Cs6OTe2 (space group P-3m1) (at a pressure of 0.5 GPa) was studied in mTASK, where its median optical transition energy E_med equals 8.257 eV. CaTiBr6 (space group R-3) was studied in PBEsol, where its median optical transition energy E_med equals 4.052 eV. Ca2AlTaO6 (space group Fm-3m) (at the lattice parameters of Sr2AlTaO6) was studied in PBEsol, where its median optical transition energy E_med equals 7.371 eV. Within HSE12, MgGa2Te4 (space group Fmm2) is found to have a median optical transition energy E_med of 5.292 eV. SrPbGeSe4 (space group Ama2) was studied in r2SCAN, where its median optical transition energy E_med equals 4.625 eV. SrZnF4 (space group I4_1/a) (under biaxial strain of +1.5% in the (100) plane, other dimensions fixed) was studied in r2SCAN, where its median optical transition energy E_med equals 14.09 eV, its elastic strain energy equals 1.929 meV per atom and its average in-plane stress (tensile positive) equals 2.058 GPa. Within PBEsol, MgO (space group P3m1) (at the lattice parameters of ZnO) is found to have a median optical transition energy E_med of 8.955 eV. 4H-Ge (space group P6_3/mmc) was studied in r2SCAN, where its median optical transition energy E_med equals 3.453 eV. Within TASK, SeO2 (space group Pmc21) (+0.75% biaxial strain in the (100) plane) is found to have a median optical transition energy E_med of 8.246 eV. Within r2SCAN, Yb2FeH6 (space group Fm-3m) (remark: 4f levels left out) is found to have a median optical transition energy E_med of 7.994 eV. Within mBJ, MgTe (space group F-43m) (-4.5% uniaxial strain along [111]) is found to have a median optical transition energy E_med of 5.754 eV. Au2HgSiSe4 (space group Pmn2_1) was studied in PBEsol, where its median optical transition energy E_med equals 3.382 eV.